{"compound": "amorphous In-Zn oxide (In:Zn = 1:5)", "system": "H atom (neighbours Zn at 1.69 Å (which has 3 O), Zn at 1.74 Å (3 O), Zn at 1.75 Å (3 O); nearest O at 2.36 and 2.52 Å) at an O vacancy with one H 3.3 Å away (charge 0; as H on metal; the missing O was bonded to 4 Zn; the metals nearest to the vacant site are In at 1.8 Å, Zn at 2.0 Å, Zn at 2.1 Å, In at 2.5 Å and Zn at 3.4 Å)", "method": "r²SCAN", "remark": "a learned potential made the glass; it may ionize in a larger cell; this form is never the stable one in HSE06", "net s spin on the atom (in its PAW sphere) [electrons]": 0.001}
{"compound": "amorphous oxide of Ga and Zn in the atomic ratio 1:1", "system": "O atom (neighbours Ga at 1.93 Å (which has 4 O), Zn at 1.99 Å (4 O), Ga at 2.06 Å (3 O), Ga at 2.19 Å (5 O); 3.43 Å from the defect) at an O vacancy holding one H (charge 0; as H on metal; the missing O was bonded to 2 Ga and 1 Zn; nearest metals Ga at 1.8 Å, Ga at 1.8 Å, Ga at 3.5 Å, Zn at 3.6 Å and Zn at 3.6 Å)", "method": "LAK on r2SCAN geometries", "remark": "a learned potential made the glass; this form is never the stable one in HSE06", "net s spin on the atom (in its PAW sphere) [electrons]": 0.011, "net p spin on the atom (in its PAW sphere) [electrons]": 0.076}
{"compound": "amorphous oxide of In and Ga in the atomic ratio 1:5", "system": "In atom (neighbours O at 2.07, 2.15, 2.17 and 2.28 Å; H at 1.80 Å; nearest metal Ga at 2.95 Å; 1.8 Å from the defect) at an O vacancy holding one H (charge 0; as H on metal; the missing O was bonded to 1 In and 2 Ga; nearest metals Ga at 1.7 Å, In at 1.9 Å, Ga at 2.3 Å, Ga at 3.3 Å and In at 3.4 Å)", "method": "HSE06 on r2SCAN geometries", "remark": "a learned potential made the glass; this form is never the stable one in HSE06", "net s spin on the atom (in its PAW sphere) [electrons]": -0.011, "net p spin on the atom (in its PAW sphere) [electrons]": 0.029, "net d spin on the atom (in its PAW sphere) [electrons]": 0.019}
{"compound": "amorphous In-Zn oxide (In:Zn = 5:1)", "system": "O atom (neighbours In at 2.13 Å (which has 5 O), In at 2.13 Å (6 O), In at 2.17 Å (4 O), Zn at 2.21 Å (5 O); 2.9 Å from the defect) at an O vacancy with one H 2.3 Å away (charge 0; as H on metal; the missing O was bonded to 3 In; the metals nearest to the vacant site are In at 1.9 Å, In at 2.1 Å, In at 2.2 Å, In at 2.9 Å and In at 3.3 Å)", "method": "r²SCAN", "remark": "a learned potential made the glass; it may ionize in a larger cell; this form is never the stable one in HSE06", "net s spin on the atom (in its PAW sphere) [electrons]": 0.005, "net p spin on the atom (in its PAW sphere) [electrons]": 0.043}